HZO (HfZrO<sub>4</sub>) (Pc, #7), complex of a fluorine-for-oxygen substitution and a scandium-for-hafnium substitution, an ordered alloy, in its lowest form at each charge by DD-r2SCAN (remark: the supercell may bias an open shell's anisotropy; not checked against measurements) → linear strain dependence of the formation energy under in-plane biaxial tension on (001), defect charge -1, Fermi level pinned at the valence band edge -42 meV/%, formation energy change per unit tensile strain under [100] uniaxial stress, q = -1, E<sub>F</sub> at the valence band maximum 26 meV/%
rutile SnO2 (P42/mnm), Al on Sn's site next to Al on Sn's site, in its lowest form at each charge by DD-r2SCAN (remark: the supercell may bias an open shell's anisotropy; not checked against measurements) → slope of the defect formation energy versus biaxial strain in the (001) plane (tensile positive) for charge state 0 147 meV/%, lowest slope of formation energy vs. tensile strain among defect orientations, uniaxial stress along [100], charge 0 27 meV/%, dE_f/dε for uniaxial stress ∥ [100] (ε > 0 in tension, q = 0, max. over orientations) 31 meV/%
cubic scandium(III) oxide (Ia-3, #206), complex of a fluorine-for-oxygen substitution and a fluorine-for-oxygen substitution, in its lowest form at each charge by r2SCAN (remark: the supercell may bias an open shell's anisotropy; not checked against measurements) → minimum dE_f/dε over defect orientations for biaxial tensile strain in the (001) plane, q = -1, E<sub>F</sub> at the VBM -117 meV/%, (dE_f/dε_∥)_max over orientations, (001) biaxial strain, tension positive, q = -1, E<sub>F</sub> = E<sub>VBM</sub> -61 meV/%, rate of change of the formation energy with uniaxial-stress tensile strain along [110], q = -1, Fermi energy at the valence band edge, lowest value over orientations -73 meV/%, max. dE_f/dε over orientations (uniaxial stress ∥ [110], tensile ε > 0, q = -1, E<sub>F</sub> = E<sub>VBM</sub>) -17 meV/%
monoclinic zirconium oxide, complex of a niobium-for-zirconium substitution and an yttrium-for-zirconium substitution, in its lowest form at each charge by DD-r2SCAN (remark: the supercell may bias an open shell's anisotropy; not checked against measurements) → linear strain dependence of the formation energy under in-plane biaxial tension on (001), defect charge -1, Fermi level pinned at the valence band edge -108 meV/%, formation energy change per unit tensile strain under [100] uniaxial stress, q = -1, E<sub>F</sub> at the valence band maximum -69 meV/%
hafnium orthosilicate (HfSiO<sub>4</sub>) (I4<sub>1</sub>/amd, #141), complex of a boron-for-silicon substitution and an yttrium-for-hafnium substitution, in its lowest form at each charge by HSE06 (remark: the supercell may bias an open shell's anisotropy; not checked against measurements) → linear strain dependence of the formation energy under in-plane biaxial tension on (001), defect charge -1, Fermi level pinned at the valence band edge -51 meV/%, rate of change of the formation energy with uniaxial-stress tensile strain along [100], q = -1, Fermi energy at the valence band edge, lowest value over orientations -32 meV/%, max. dE_f/dε over orientations (uniaxial stress ∥ [100], tensile ε > 0, q = -1, E<sub>F</sub> = E<sub>VBM</sub>) -17 meV/%
monoclinic hafnium dioxide (P2<sub>1</sub>/c, #14), complex of a niobium-for-hafnium substitution and a silicon-for-hafnium substitution, in its lowest form at each charge by DD-r2SCAN (remark: the supercell may bias an open shell's anisotropy; not checked against measurements) → linear strain dependence of the formation energy under in-plane biaxial tension on (001), defect charge -1, Fermi level pinned at the valence band edge 223 meV/%, formation energy change per unit tensile strain under [100] uniaxial stress, q = -1, E<sub>F</sub> at the valence band maximum -17 meV/%
hexagonal La2O3 (P-3m1), Hf on La's site next to Sr on La's site, in its lowest form at each charge by DD-r2SCAN (remark: the supercell may bias an open shell's anisotropy; unreliable, as a carrier is only weakly bound; not checked against measurements) → linear strain dependence of the formation energy under in-plane biaxial tension on (001), defect charge -1, Fermi level pinned at the valence band edge 71 meV/%, rate of change of the formation energy with uniaxial-stress tensile strain along [100], q = -1, Fermi energy at the valence band edge, lowest value over orientations 10 meV/%, max. dE_f/dε over orientations (uniaxial stress ∥ [100], tensile ε > 0, q = -1, E<sub>F</sub> = E<sub>VBM</sub>) 17 meV/%
alpha-quartz silicon dioxide (P3<sub>2</sub>21, #154), complex of a hafnium-for-silicon substitution and a hafnium-for-silicon substitution, in its lowest form at each charge by HSE06 (remark: the supercell may bias an open shell's anisotropy; not checked against measurements) → linear strain dependence of the formation energy under in-plane biaxial tension on (001), defect charge -1, Fermi level pinned at the valence band edge -186 meV/%, rate of change of the formation energy with uniaxial-stress tensile strain along [100], q = -1, Fermi energy at the valence band edge, lowest value over orientations -130 meV/%, max. dE_f/dε over orientations (uniaxial stress ∥ [100], tensile ε > 0, q = -1, E<sub>F</sub> = E<sub>VBM</sub>) -62 meV/%